Simulation summary

Within HSE06, orthorhombic Na2InBi (space group Cmcm) is found to have a volume per atom of 29.6 Å³/atom.

cubic ScWV4 (space group F-43m) was studied in HSE06, where its volume per atom equals 14.8 Å³/atom.

Within r2SCAN, rhombohedral Pd3IrGeSi3 (space group R3) is found to have a volume per atom of 14.2 Å³/atom.

monoclinic Re2S3Se (space group Pm) was studied in vdW-DF-C09, where its volume per atom equals 17.9 Å³/atom.